Simulation summary

Crystal; Symmetry; Method; Result
monoclinic Rb2CrS4; C2/m; DFT-PBE; total magnetic moment per atom 0.00 μB/atom
tetragonal VMnNi2As2; P-4m2; DFT-r2SCAN; "D_calc 7.04 g/cm^3; energy above the convex hull of competing phases 68 meV/atom; cohesive energy (E_coh) 4.21 eV per atom; density of states at the Fermi level 0.48 per eV per atom"